Calculated properties

Compound & Space group & Case & Method & Remark & Result \\
\hline
Ag2Ta4O11 & R-3c, rhombohedral & - & an optimally tuned hybrid (PBE-based) & - & tuned share of exact exchange at short range 46.3 %; spread of the Wannier function that it's tuned on 0.69 Å² \\
Ni2AlGe3 & C2221 & (110) surface & RPA, on RPBE's structures & - & adsorption energy of H in the RPA -0.34 eV; adsorption energy of CO in the RPA -1.03 eV; adsorption energy of H less that of CO in the RPA 0.69 eV \\
In3VO7(110) surface & Cmcm, orthorhombic & - & the study of a molecule's splitting in DFT (r²SCAN, on a path from the gas that only a learned potential relaxed) & on (110) & barrier to splitting gaseous H2O in r2SCAN 0.00 eV \\
Sc2BiSe(10-10) surface & P6_3/mmc, hexagonal & - & r²SCAN+rVV10 & - & work function 3.99 eV \\
Nd3IO7 & C222_1, orthorhombic & - & r2SCAN & - & density 6.54 g/cm³; energy above competing phases 123 meV/atom \\
MAX-phase Ta2GaC & - & slab: large & RPBE & - & adsorption energy of O by RPBE -2.26 eV \\
AuSeO3 & P-1, triclinic & - & r2SCAN & - & shear modulus 12 GPa; Young's modulus 29 GPa \\
Sc11VW12O48 & P2/m, monoclinic & - & r²SCAN+U & - & largest atomic moment 1.55 μB; magnetisation 0.00 T; lead of parallel spins over the best other order -1 meV per magnetic atom \\
BaAg2O2 & I4_1/amd, tetragonal & - & r²SCAN for the defects, against the other code's G0W0 band edges & - & p-type doping limit above G0W0's valence-band top 0.34 eV; n-type doping limit below G0W0's conduction-band bottom 1.53 eV \\
Mn3Al5 & P4/mmm & no spin & r2SCAN & - & computed band gap 0.00 eV \\
Ni2ZnP(111) surface & Pnma, orthorhombic & NM calculation & r2SCAN & - & work function 4.75 eV \\
orthorhombic SrPbO3 & Pnma & ion: Cu, by: interstitial, directions: 1 & a learned potential (on structures that it relaxed and DFT didn't) & - & migration barrier for interstitial Cu along the easiest path, by a learned potential 0.469 eV \\